Formula, Symmetry, System, Functional, Theoretical smallest valence-to-conduction band gap at the same k-point [eV]
Au2InAlS2Se2, C2, "-3% biaxial strain in (010), no Poisson relaxation", HSE06 hybrid DFT, 2.841